Calculated properties

Q: What does rev-vdW-DF2 give for Ti(cyclo[CCHCHCHCH])(N(CH3)2)3 adsorbed on Al-terminated Al3Ti(110)?
A: The shortest bond from adsorbate Ti to surface Al is 2.90 Å, the shortest bond from adsorbate N to surface Al is 2.01 Å, the shortest bond from adsorbate C to surface Al is 2.12 Å, the longest Ti-N bond length within the adsorbate is 2.21 Å, the longest C-N bond length within the adsorbate is 1.48 Å and the Ti-C bond length within the adsorbate is 2.10 Å.